compound; symmetry; case; experiment; functional; remark; calculated width of the largest electronic gap close to EF [eV]; calculated HOMO-LUMO gap [eV]
CuBiMo2O8; P1; -; -; HSE06; -; 2.180; 2.180
Hg5S3Se2; C2; -; -; HSE06; doubtful: the run may have ended in a false, metastable or unconverged electronic or spin state; 0.214; 0.214
tellurium dioxide; C2/c; -; TeO2 (α, P41212): optical gap 3.75 eV; M08-SO; -; 6.591; 6.591
Zn7S5SeTe; R3m; V_Zn^× (site 1 of 7), 42-atom cell; -; HSE06; -; 1.714; 0.000